Computed values

formula; symmetry; case; functional; remark; principal titanium-47 hyperfine parameter closest to zero [MHz]; intermediate-magnitude principal value of the ⁴⁷Ti hyperfine tensor [MHz]; principal titanium-47 hyperfine parameter of greatest magnitude [MHz]; core correction A1c to the isotropic ⁴⁷Ti HFCC [MHz]
4H-SiC; P63mc; O on C's site next to Ti on Si's site, 4H polytype, charge +1, spin 1/2, on the hexagonal site of C and the quasi-cubic site of Si, about Cs symmetry, nucleus: Ti with 3 C at 2.00 to 2.14 Å and 1 O at 2.13 Å, part of the defect and with the most spin; HSE; "transition-metal guests' couplings missed their lab check; much of the isotropic part may be the PAW potential's error; the orbital term is left out, and may be large"; 12.8; 31.4; 63.7; 51.5
rutile titanium dioxide; -; silver substituting for titanium, charge 0, spin 1/2, about D2h symmetry, nucleus: Ti with 6 O at 1.90 to 2.01 Å, 3.6 Å from the atom with the most spin, mean of 4 alike; HSE; "hardly checked against measurements for such a metal; this charge is never the stable one"; 0.08; 0.70; -1.53; 0.55
bixbyite indium oxide; -; complex of titanium substituting for indium and nitrogen substituting for oxygen, charge +1, spin 1/2, on the In site with 6 O at a mean 2.19 Å, about C1 symmetry, nucleus: Ti with 5 O at 1.90 to 2.19 Å and 1 N at 2.02 Å, part of the defect, 2.02 Å from the atom with the most spin; HSE; "transition-metal guests' couplings missed their lab check; this charge is never the stable one"; 5.01; 5.16; 5.47; -1.82
antiferrodistortive strontium titanate; -; complex of a vacant oxygen site and aluminum substituting for titanium, charge +2, spin 1/2, on the O site with 4 Sr and 2 Ti at a mean 2.49 Å, about C1 symmetry, nucleus: Ti with 6 O at 1.83 to 2.28 Å, 2.28 Å from the atom with the most spin, mean of 2 alike; HSE; some of the distortion may be the host's own; 0.19; 1.01; 1.12; -0.26